DFT results

PBEsol on HSE06 geometries predicts that Ta_Hf in baddeleyite-type HfO2 (charge -1, spin 1, about C1 symmetry, nucleus: O with 3 Hf at 2.12 to 2.24 Å and 1 Ta at 2.21 Å, 2.21 Å from the atom with the most spin) has an isotropic ¹⁷O hyperfine coupling a of 0.98 MHz, an axial ¹⁷O hyperfine coupling b (A∥ = a + 2b) of -2.65 MHz, a quadrupole coupling eQVzz/h of ¹⁷O of -1.28 MHz and a net spin on the atom (in its Voronoi cell) of 0.072 electrons.
PBEsol on HSE06 geometries predicts that Zn_Ga–Al_Ga in monoclinic InGaZnO4 (#10) (Ga and Zn ordered in rows, charge 0, spin 1/2, about Cs symmetry, nucleus: O with 1 Al at 1.93 Å and 3 Zn at 1.99 to 2.00 Å, 2.51 Å from the atom with the most spin) has an isotropic ¹⁷O hyperfine coupling a of -6.71 MHz, an axial ¹⁷O hyperfine coupling b (A∥ = a + 2b) of -16.9 MHz, a quadrupole coupling eQVzz/h of ¹⁷O of -2.68 MHz and a net spin on the atom (in its Voronoi cell) of 0.103 electrons.
hybrid DFT (HSE06) predicts that Fe_Zr in monoclinic ZrO2 (#14) (charge -1, spin 5/2, about C1 symmetry, nucleus: O with 1 Fe at 1.97 Å and 2 Zr at 2.07 to 2.14 Å, 1.97 Å from the atom with the most spin) has an isotropic ¹⁷O hyperfine coupling a of -13.3 MHz, an axial ¹⁷O hyperfine coupling b (A∥ = a + 2b) of -2.42 MHz, a quadrupole coupling eQVzz/h of ¹⁷O of -2.22 MHz, a field-gradient asymmetry η of 0.22, a net spin on the atom (in its Voronoi cell) of 0.142 electrons and a net s spin on the atom (in its PAW sphere) of 0.008 electrons.
hybrid DFT (HSE06) predicts that Al on Si's site next to interstitial F in alpha-quartz SiO2 (P3221) (charge +1, spin 1/2, about C1 symmetry, nucleus: O with 1 Si at 1.66 Å and 1 Al at 1.74 Å, with the most spin) (remark: a lower, rearranged state exists; HSE06, which gave the structure, may spread the hole too far) has an isotropic ¹⁷O hyperfine coupling a of -34.9 MHz, an axial ¹⁷O hyperfine coupling b (A∥ = a + 2b) of -85.3 MHz, a net spin on the atom (in its Voronoi cell) of 0.536 electrons, a net s spin on the atom (in its PAW sphere) of 0.008 electrons and a net p spin on the atom (in its PAW sphere) of 0.448 electrons.
PBEsol on HSE06 geometries predicts that Al_i in alpha-Al2O3 (#167) (charge -2, spin 1/2, about C3 symmetry, nucleus: O with 4 Al at 1.85 to 1.94 Å, 1.89 Å from the atom with the most spin, mean of 3 alike) (remark: the state is in doubt) has an isotropic ¹⁷O hyperfine coupling a of -41.0 MHz, an axial ¹⁷O hyperfine coupling b (A∥ = a + 2b) of -6.70 MHz, a quadrupole coupling eQVzz/h of ¹⁷O of -2.17 MHz and a net spin on the atom (in its Voronoi cell) of 0.053 electrons.
r²SCAN on HSE06 geometries predicts that V_O–V_O in hexagonal La2O3 (charge +1, spin 1/2, on the O site with 6 La at a mean 2.73 Å and the O site with 4 La at a mean 2.39 Å, about Cs symmetry, nucleus: O with 6 La at 2.59 to 2.82 Å, 2.59 Å from the atom with the most spin) (remark: in a test radical the isotropic part was over 25% off the all-electron value) has an isotropic ¹⁷O hyperfine coupling a of -6.51 MHz and an axial ¹⁷O hyperfine coupling b (A∥ = a + 2b) of -1.01 MHz.
hybrid DFT (HSE06) gives Fe_Hf in monoclinic HfZrO4 (#7) (polar orthorhombic phase, Hf and Zr in alternate (001) planes, charge +2, spin 2, about C1 symmetry, nucleus: O with 1 Fe at 1.87 Å, 1 Hf at 2.14 Å and 2 Zr at 2.16 to 2.35 Å, 1.87 Å from the atom with the most spin) (remark: a lower, rearranged state exists; the ground state is unsure) an isotropic ¹⁷O hyperfine coupling a of -0.24 MHz, an axial ¹⁷O hyperfine coupling b (A∥ = a + 2b) of 3.77 MHz, a quadrupole coupling eQVzz/h of ¹⁷O of -5.27 MHz, a field-gradient asymmetry η of 0.30, a net spin on the atom (in its Voronoi cell) of -0.060 electrons and a net s spin on the atom (in its PAW sphere) of -0.001 electrons.
hybrid DFT (HSE06) gives V_O in beta-Ga2O3 (#12) (charge +1, spin 1/2, on the O site with 3 Ga at a mean 1.91 Å, about Cs symmetry, nucleus: O with 3 Ga at 1.84 to 1.95 Å, 1.84 Å from the atom with the most spin, mean of 2 alike) (remark: this charge is never the stable one) an isotropic ¹⁷O hyperfine coupling a of -46.4 MHz, an axial ¹⁷O hyperfine coupling b (A∥ = a + 2b) of -9.81 MHz, a quadrupole coupling eQVzz/h of ¹⁷O of 6.72 MHz, a field-gradient asymmetry η of 0.15, a net spin on the atom (in its Voronoi cell) of 0.060 electrons and a net s spin on the atom (in its PAW sphere) of 0.005 electrons.
PBEsol on HSE06 geometries predicts that N_O in tetragonal HfSiO4 (#141) (charge +2, spin 1/2, about C1 symmetry, nucleus: O with 1 Si at 1.60 Å and 2 Hf at 2.14 to 2.33 Å, 2.48 Å from the atom with the most spin) (remark: a lower, rearranged state exists) has an isotropic ¹⁷O hyperfine coupling a of -5.01 MHz, an axial ¹⁷O hyperfine coupling b (A∥ = a + 2b) of -12.3 MHz, a quadrupole coupling eQVzz/h of ¹⁷O of -2.61 MHz and a net spin on the atom (in its Voronoi cell) of 0.075 electrons.